Computed values

formula  symmetry  method  remark  harmonic average of the effective mass of holes over crystal directions [m_e]
NaMg₂AlSeS₃  No. 8  PBEsol  doubtful  1.588